Simulation summary

According to transition-state theory on r²SCAN+rVV10, the etch step *RuO3 + *O → RuO4(g) (the Ru is an adatom, and takes O from the terrace) on Ru(0001) with 8.9 O/nm² on the terrace (1.01 nm² cell) (remark: not checked against measurements; a higher saddle may lie on the way; a lower path may exist; the products lie above the transition state) has a log10 k for crossing the barrier at 25 °C (k in s⁻¹) of -6.1, a log10 k for crossing the barrier at 250 °C (k in s⁻¹) of 2.0 and a log10 k for crossing the barrier at 600 °C (k in s⁻¹) of 6.3. According to r²SCAN+rVV10 with HSE06 band edges, S on As's site in In3AlAs4 [P-43m] (an ordered alloy, with the pure elements as reservoirs) (remark: not checked against measurements) has a formation energy with the Fermi level at midgap of -0.77 eV and an energetically most favorable charge state, Fermi level halfway between VBM and CBM of 1 e. According to optB88-vdW//rev-vdW-DF2, *N(CH₃)₂ → *CH₃NCH₂ + *H on the N/Ti-terminated TiN(100) facet (remark: not checked against measurements) has a ΔE_rxn (species adsorbed separately) of 1.01 eV. At the RPBE level, BAs [F-43m] (in shear on (111) along [-1-12], other stresses relaxed) (remark: not checked against measurements) shows an engineering shear strain γm corresponding to the stress maximum of 24.5 %. At the r2SCAN level, C on Si's site next to Sn on Si's site in α-quartz SiO2 [P3221] (charge +1, C1 symmetry, atom: the defect's C, with 3 O as neighbours) shows an Einstein wavenumber ν̃_E in the stiffest direction with the remaining atoms held fixed of 1324 cm⁻¹, an Einstein wavenumber along the intermediate principal axis (all other atoms fixed) of 1256 cm⁻¹ and a lowest principal Einstein frequency of the atom with the rest of the lattice held fixed of 668 cm⁻¹. According to transition-state theory on rev-vdW-DF2//r²SCAN+rVV10 (no better than guessing on published processes), the initial uptake of HfCl4 after the inhibitor aniline (100 Pa; a layer with a one-molecule gap in each cell wherever it stays) on Cu with native oxide, represented by Cu₂O(100) bearing 5.6 bridging OH/nm², compared to a-SiO₂ bearing 4.1 OH/nm² (precursor at 10 Pa) (remark: this method missed its lab check on sticking probabilities; first steps on ideal surfaces, not a film's selectivity; one patch of a glass that a learned potential made; the slab has a lower form; this approach missed its lab check on selectivity; uptake on oxidised Cu may be too low) has an orders of magnitude in uptake-rate ratio, oxidized Cu over SiO₂, at 150 °C of -0.4, an orders of magnitude in uptake-rate ratio, oxidized Cu over SiO₂, at 250 °C of -1.3 and an orders of magnitude in uptake-rate ratio, oxidized Cu over SiO₂, at 350 °C of -1.1. At the PBEsol ΔSCF on r²SCAN+rVV10 geometries level, an O atom (in ClMoO2; bonded to Mo, and to Zr of the surface) of the adsorbed product of the step O-H* + MoO2Cl2 → O-MoO2Cl* + HCl on hydroxylated monoclinic ZrO₂(001) surface (7.5 bridging OH/nm²) (coverage 0.93 per nm²) (remark: not checked against measurements; the product may have lower forms) shows an EB(O 1s) − EB(O 1s, O bonded to Mo in MoO₂Cl₂ gas) of -2.55 eV. At the HSE06+rVV10 on r²SCAN+rVV10 geometries level, one K atom on free-standing graphene with a 555-777 divacancy (remark: the same calculation in r2SCAN+rVV10 missed its lab check) shows an E_bind at the most favourable binding site, free-atom reference, positive when bound of 2.68 eV, an energy at the penetration transition state, referenced to the free atom of 9.66 eV, an energy relative to an adatom on the pristine sheet at its deepest site of -1.34 eV and an energy at the top of the pass-through path measured from the adatom state on the pristine monolayer of 11.00 eV. According to DD-r²SCAN, a vacancy of O next to interstitial H in HfSiO4 [I41/amd] (in its lowest form at each charge) (remark: not checked against measurements) has a relaxation volume in charge state -1 with the Fermi level at the valence band maximum of -1.4 Å³, an Ω_rel for q = -1 with EF at the conduction-band minimum of -5.3 Å³, a ∂E^f/∂ε_biax, (001) plane, tensile ε > 0, q = -1, EF = VBM of 93 meV/%, a strain sensitivity of the defect formation energy under [100] uniaxial tensile stress, signed minimum over orientations (q = -1, Fermi level at VBM) of -15 meV/% and a maximum strain derivative of the defect formation energy over orientations, uniaxial tension along [100], charge state -1, Fermi level at the VBM of 103 meV/%. At the PBE0-D3(BJ)//ωB97X-D3(BJ) level, the gas-phase dissociation Ti(MeCp)Cl3 → TiCl3 + MeCp (remark: not checked against measurements) shows a bond dissociation energy (BDE) at 0 K of 3.10 eV. At the transition-state theory on r²SCAN+rVV10 (no better than guessing on published processes) level, the initial uptake of SiH4 with no inhibitor on Ge(100)-(2×1) surface with two H per dimer (one on each atom) versus an amorphous SiO₂ surface with 4.1 OH sites per nm² (precursor at 10 Pa) (remark: this method missed its lab check on sticking probabilities; first steps on ideal surfaces, not a film's selectivity; one patch of a glass that a learned potential made; the slab has a lower form; this approach missed its lab check on selectivity) shows a log10 of the uptake rate on H-terminated Ge normalized to that on SiO₂ at 400 °C of -3.0, a log10 of the uptake rate on H-terminated Ge normalized to that on SiO₂ at 500 °C of -2.4 and a log10 of the uptake rate on H-terminated Ge normalized to that on SiO₂ at 600 °C of -1.9. At the rev-vdW-DF2 level, adsorbed Co(CH₂CHCH₂) on the Si-terminated (111) surface of CoSi₂ at a preadsorbed Si coverage of 16.1 atoms nm⁻² (1.12 nm² cell) (remark: this method missed its lab check on clean surfaces) shows a formation energy relative to Co(s), CH₄(g) and H₂(g) of 2.15 eV and a change in adsorption energy relative to the clean surface (positive = weaker binding) of 0.49 eV. According to RPBE//rev-vdW-DF2, CH(ads) → C(ads) + H(ads) over Si-terminated Mo₃Si (110) has an activation energy from the adsorbed reactant of 1.41 eV. At the r2SCAN level, wurtzite Al0.67Sc0.33N with Ti on 12.5% of the cation sites and compensating vacancies on 4.17% of the cation sites (stress-free, one quasi-random Al24Sc16Ti6N48 cell) (remark: the same calculation in r2SCAN+rVV10 missed its lab check) shows an ε∞ perpendicular to c of 5.51 and an out-of-plane optical dielectric constant (parallel to c) of 5.94. At the r²SCAN on HSE06 geometries level, cadmium in an interstitial position in Si (charge +1, spin 1/2, about Td symmetry, nucleus: Cd with 10 Si at 2.53 to 2.80 Å, part of the defect and with the most spin) (remark: this charge is never the stable one; probably depends on the cell's size) shows an atomic spin population (Voronoi partitioning) of 0.133 electrons. At the r²SCAN-D4//PBE0-D3(BJ) level, the gas-phase reaction Te(OEt)2 → Te(OH)(OEt) + C2H4 (remark: not checked against measurements) shows a molar enthalpy of reaction, Δ_rH_m, at 298 K of 69.5 kJ mol⁻¹. At the RPBE//rev-vdW-DF2 level, AlClF₂ on the Al-terminated (110) surface of Al₃Ta (remark: the same calculation in rev-vdW-DF2 missed its lab check on binding energies) shows an adsorption free energy in the harmonic approximation at 200 °C and 10 Pa of -0.44 eV, an adsorption free energy in the harmonic approximation at 300 °C and 10 Pa of -0.17 eV and an adsorption free energy in the harmonic approximation at 400 °C and 10 Pa of 0.09 eV. At the r2SCAN level, w-AlN:(Si,C) with Si substituting 4.17% of cations and C substituting 4.17% of anions (stress-free, one quasi-random Al46Si2C2N46 cell) shows a c-axis longitudinal acoustic velocity with piezoelectric stiffening of 11.20 km s⁻¹. At the rev-vdW-DF2 level, SiBrCl adsorbed on Si-terminated NbSi2(10-12) shows a shortest silicon-silicon bond from adsorbate to surface of 2.42 angstrom, a shortest Si–Nb bond length between adsorbate and surface of 2.51 angstrom, a shortest Br–Nb bond length between adsorbate and surface of 2.89 angstrom, a d(Cl–Si) in the adsorbate of 2.08 angstrom and a d(Si–Br) in the adsorbate of 2.38 angstrom. At the r2SCAN level, the 14 O atoms (those within 4 Å of the defect) at an O vacancy holding one H (charge -1; as H on metal; the missing O was bonded to 3 Ga; nearest metals Ga at 1.7 Å, Ga at 1.8 Å, Ga at 2.5 Å, Ga at 3.0 Å and Ga at 3.7 Å) in am-Ga₂O₃ (remark: not checked against measurements; a learned potential made the glass; metals trap two of the electrons, and in HSE06 such forms are almost never as stable as charge +1; without the cell's charged background, about 0.2 eV higher per unit of positive charge) shows a site-averaged initial-state O 1s CLBE shift relative to the same sites without the defect of -0.15 eV. At the PBEsol ΔSCF on r²SCAN+rVV10 geometries level, an F atom (bonded to Si, and to Hf of the surface; one of 2 alike) of intact adsorbed SiF4 on hydroxyl-covered monoclinic HfO₂(1̄11) with OH densities of 2.3 nm⁻² (terminal) and 2.3 nm⁻² (bridging) (coverage 0.76 per nm²) (remark: its lab check passed, but had no case like this) shows a binding energy Eb of the fluorine 1s level with respect to the vacuum level of the surface without adsorbates (calibrated to one measured line) of 690.69 eV. At the harmonic transition-state theory on optB88-vdW//rev-vdW-DF2 level, *CH₃OH → *CH₃O + *H on the Al/Ni-terminated NiAl(110) facet (remark: the same calculation in rev-vdW-DF2 missed its lab check on barriers) shows a log10 k_fwd (s⁻¹) at 200 °C of 8.6, a log10 k_fwd (s⁻¹) at 300 °C of 9.3, a log10 k_fwd (s⁻¹) at 400 °C of 9.8, a log10 of the site-normalized backward rate constant in s⁻¹ at unit coverages, 300 °C of 3.9 and a log10 of the reactive sticking probability at 300 °C of -0.6. According to r²SCAN+rVV10, Sc substituting for Ga paired with O substituting for N at the 180° domain wall on (101̄0) in wurtzite GaN (the zigzag inversion boundary IDB*, charge +1, defect at (0.333, 0.667, 0) and (0.333, 0.667, -0.5) of the non-polar parent's cell, one defect per 99 Å² of wall) (remark: not checked against measurements; uncorrected for its images' field, which can attract the wall) has a binding energy of the defect to the domain wall, positive for attraction of -0.018 eV and an absolute energy difference between the two domains of 0.305 eV. At the r2SCAN level, the nonpolar orthorhombic Pbcn polymorph of Hf₀.₅Zr₀.₅O₂ at an Ti cation fraction of 6.25% (clamped to the polar phase's (111) plane at +3% biaxial strain, in its own lowest orientation, one quasi-random Hf15Zr15Ti2O64 cell) (remark: not checked against measurements) shows a theoretical bandgap energy (counting any defect levels) of 3.8 eV.